Simulation summary

compound	symmetry	case	functional	energy measured from that of the P3m1 ordering with an unlike-pair fraction of 30% [meV atom⁻¹]
W4S3Se5	P3m1	P3m1 order with 25% unlike pairs	GFN1-xTB (tight binding)	-2.083